Calculated properties

Formula & Symmetry & Functional & Formation energy [eV per atom] \\
\hline
tetragonal Pd$_2$SrAs$_2$ & P4/nmm, No. 129 & PBEsol & -0.80 \\